We ran HSE06 hybrid DFT on Au diffusing interstitially in HfO2 (polar orthorhombic, +3 charge state) (remark: In earlier runs, with structures that HSE06 relaxed itself, its barrier was 2.27 eV, so r2SCAN's may not suit this or the later methods; this method missed its lab check) and found that its diffusion barrier along [0 0 1] is 2.12 eV.
We ran r2SCAN meta-GGA on B diffusing interstitially in ZnS (zinc-blende, +3 charge state) (remark: this method missed its lab check) and found that its migration barrier in all three dimensions is 1.17 eV.
We ran r2SCAN meta-GGA on N diffusing interstitially in Ga2O3 (β-phase, +3 charge state) (remark: this method missed its lab check) and found that its diffusion barrier along [0 1 0] is 0.66 eV.
We ran RPA+ on HSE06's orbitals on C migration by the interstitial mechanism in ZrO2 (monoclinic, charge +4) (remark: this method missed its lab check) and found that its diffusion barrier along [0 0 1] is 0.80 eV.
We ran r2SCAN meta-GGA on S migration by the vacancy mechanism in AlAs (space group F-43m) (zinc-blende, on As's site, paired with a vacancy of As, charge +2) (remark: The guest and the vacancy have formal charges of one sign, so they may repel, and be kept together only by the definition) and found that its energy barrier for three-dimensional migration is 2.35 eV and its max. ETS over solute jumps is 2.14 eV.
We ran RPA+ on HSE06's orbitals on Cu diffusing interstitially in Sc2O3 (bixbyite, +1 charge state) (remark: this method missed its lab check) and found that its migration barrier in all three dimensions is 0.18 eV.
When N diffusing interstitially in LiTaO3 (space group R3c, no. 161) (rhombohedral, +3 charge state) is calculated with HSE06 hybrid DFT, the migration energy in the (0 0 1) plane is 0.95 eV.
When Ti diffusing interstitially in GaP (zinc-blende, +1 charge state, unpaired electrons: 3) is calculated with RPA+ on HSE06's orbitals, the migration barrier in all three dimensions is 1.82 eV.
When Au migration by the vacancy mechanism in NiSi (space group Pnma) (orthorhombic, on Ni's site, paired with a vacancy of Ni) is calculated with r2SCAN meta-GGA, the migration energy barrier along the [0 1 0] direction is 2.58 eV, the max. ETS over solute jumps is 1.59 eV and the upper-bound estimate of the three-dimensional migration energy barrier is 2.59 eV.
We ran r2SCAN meta-GGA on La diffusing interstitially in SiC (3C, +3 charge state) (remark: this method missed its lab check) and found that its migration barrier in all three dimensions is 3.14 eV.
We ran r2SCAN meta-GGA on As migration by the vacancy mechanism in TaN (space group P-6m2) (WC-type, on N's site, paired with a vacancy of N) and found that its migration energy in the (0 0 1) plane is 5.31 eV, its max. ETS over solute jumps is 4.69 eV and its upper-bound estimate of the three-dimensional migration energy barrier is 8.06 eV.
We ran r2SCAN meta-GGA on Al diffusing interstitially in Si3N4 (β-phase, +3 charge state) (remark: this method missed its lab check) and found that its diffusion barrier along [0 0 1] is 0.24 eV.